formula & symmetry & functional & inverse range of the screening [Å⁻¹] \\
\hline
RbScO2 & P63/mmc & a fit to the RPA's screening (on r2SCAN's bands) & 1.42 \\